crystal	case	method	remark	charge state stable throughout the band gap of GaN [e]
N dangling bond (backed by three Ga) with added H near the interface of SiO2 on GaN(1-100)	0.9 Å into the GaN from interface 2	HISS	one site in one model; shallow levels aren't counted; a lower structure may be missing	0.00
interstitial H near the interface of Si<sub>3</sub>N<sub>4</sub> on the polar faces of GaN	1.8 Å into the amorphous Si3N4 from interface 2, the N face, (000-1), of GaN against Si3N4, bonded to 1 N at charge +1, bonded to 1 Si at charge -1	HSE	one site in one model; shallow levels aren't counted	1
an N dangling bond (backed by three Ga) with added H near the interface of Al2SiO5 on GaN(0001)	1.3 Å into the GaN from interface 2, the N face, (000-1), of GaN against Al2SiO5	r²SCAN	one site in one model; shallow levels aren't counted; a lower structure may be missing	0.00
interstitial H atom near the interface of Al<sub>2</sub>O<sub>3</sub> with GaN(0001)	3.5 Å into the GaN from interface 2, the N face, (000-1), of GaN against Al2O3, bonded to 1 N at charge +1, bonded to 3 Ga at charge -1	r²SCAN	one site in one model; shallow levels aren't counted; its depth differs with its charge	1